Calculated properties

[PW91] KIrIn (F-43m): calculated energy gap = 0.00 eV
[HSE] ScGe2SbSe5 (P3m1): calculated energy gap = 0.97 eV
[HSE06+D3(BJ)] GaAl2BN4 (P-6m2), pressurized to 1 GPa: calculated energy gap = 3.07 eV
[PBE+D3(BJ)] Ag5InSn2 (Pmm2): calculated energy gap = 0.00 eV